Simulation summary

cubic KBi<sub>2</sub> in Fd-3m, cubic was studied in PBEsol, where its E<sub>form</sub> equals -0.3 eV per atom.
Within PBE, trigonal LiCuB<sub>2</sub>C<sub>2</sub> in P-3m1, trigonal (remark: doubtful: it includes the strain energy of another functional's geometry) is found to have an E<sub>form</sub> of -0.1 eV per atom.
Within PBE+rVV10L, tetragonal ordered Sc<sub>0.8</sub>Al<sub>0.2</sub>N in I4/mmm, tetragonal (remark: doubtful: it includes the strain energy of another functional's geometry) is found to have an E<sub>form</sub> of -1.8 eV per atom.
A freestanding sheet of MnSiS<sub>3</sub> was studied in LDA, where its E<sub>form</sub> equals -0.6 eV per atom.
tetragonal Mo<sub>5</sub>As<sub>4</sub> in I4/m, tetragonal was studied in PET-OMAD-S (machine-learned potential), where its E<sub>form</sub> equals -0.3 eV per atom.
Within PBEsol, orthorhombic CuSn<sub>4</sub> in Ccce, orthorhombic is found to have an E<sub>form</sub> of 0.0 eV per atom.
Within PBEsol, tetragonal Cd<sub>2</sub>HgSeTe<sub>2</sub> in I-4m2, tetragonal is found to have an E<sub>form</sub> of -0.3 eV per atom.
Experimentally, VN (Fm-3m) has a formation enthalpy of -217.2 kJ/mol (298 K). Within PBE, hexagonal VN in P6<sub>3</sub>mc, hexagonal (remark: doubtful) is found to have an E<sub>form</sub> of -0.8 eV per atom.
orthorhombic Ti<sub>2</sub>IrCo<sub>5</sub> in Amm2, orthorhombic was studied in LDA, where its E<sub>form</sub> equals -0.4 eV per atom.
Within PBE, monoclinic ordered Sn<sub>0.5</sub>Ge<sub>0.5</sub>Te in Cm, monoclinic is found to have an E<sub>form</sub> of -0.2 eV per atom.
Cr3Zn9Tl in Fmm2 was studied in PBE, where its E<sub>form</sub> equals 0.1 eV per atom.
orthorhombic FeNiB<sub>2</sub> in Pmc2<sub>1</sub>, orthorhombic was studied in PBE, where its E<sub>form</sub> equals -0.3 eV per atom.